Crystal	Case	Method	Remark	Fermi contact coupling of 11B at the atom carrying the most spin, charge state +3 [MHz]
B on C's site with added H near the interface of SiO2 on 4H-SiC(11-20)	2.2 Å into the 4H-SiC from interface 1	HSE06	one site in one model; the passivant doesn't stay bonded at the defect; its depth differs with its charge; this method missed its lab check	42.0